Computed values

When SrCaVTaO6 (Pmmm) is calculated with PBEsol (remark: doubtful: it includes the strain energy of another functional's geometry), the energy of mixing ΔE_mix (reference states: Sr2VTaO6 and Ca2VTaO6, both in space group P4/mmm) is 1.054 meV atom⁻¹. We ran HSE06 on Bi2Sb2Se3S3 (Cm) and found that its theoretical VBM–CBM gap is 0.48 eV. We ran r2SCAN on ordered AlAs0.75P0.25 (Cm) and found that its theoretical VBM–CBM gap is 2.09 eV. We ran PBE on the (11-20) surface of GaAlNAs (P3m1) (slab thickness = 5.3 Å) and found that its mean NN distance is 2.034 angstrom, its slab thickness between the outermost nuclei is 4.597 angstrom and its separation of the closest pair of atoms is 1.838 angstrom.